Computed values

BN (boron nitride) [F-43m, no. 216], substitutional phosphorus impurity at the nitrogen site (P_N) by r2SCAN → shortest P–B bond length, q = +1 1.75 angstrom, phosphorus displacement from the lattice site in the +1 charge state 0.03 angstrom, shortest P–B bond length, q = 0 1.75 angstrom, phosphorus displacement from the lattice site in the 0 charge state 0.00 angstrom
Mo2C (dimolybdenum carbide) [Pbcn, no. 60], substitutional ruthenium impurity at the carbon site (Ru_C), chemical potentials bounded by the elemental phases or spontaneous vacancy formation, competing compounds not considered by optB86b-vdW on r²SCAN geometries (remark: not checked against measurements) → Ru impurity formation energy in the Mo-rich limit, referenced to bulk Ru 4.58 eV, Ru impurity formation energy in the C-rich limit, referenced to bulk Ru 5.14 eV
breakup of the free negative ion TeO2Br2⁻ into TeOBr2⁻ and O fragments by ωB97M-V//ωB97X-D3(BJ) (remark: not checked against measurements) → dissociation energy at 0 K 2.84 eV
In_6 cluster on monolayer MoS2, adsorption only, no surface reaction by PBEsol (remark: the same calculation in r2SCAN+rVV10 missed its lab check; a larger cell may hold a lower, longer shape) → energy of the heaped or upright form less the flat-lying form -0.18 eV